Crystal & System & Theory & Remark & Infrared intensity (per cell, field normal to the surface) [km/mol] \\
\hline
α-cristobalite SiO2(101) slab bearing 4.9 single silanols (≡Si-OH) per square nanometer of surface & band of the Hf-O stretch of O bonded to C and Hf (mixed with the bend of OH bonded to Hf and Si; one mode per cell) at the reacting site after the step O-HfCl3* + MeOH → O-HfCl2(OMe)* + HCl (earlier: HfCl4 binds at O-H and loses Cl as HCl), 1.6 nm² supercell & DFT (PBEsol) & not checked against measurements; the product may have lower forms; less sure, as it couples to atoms that were held & 0.7 \\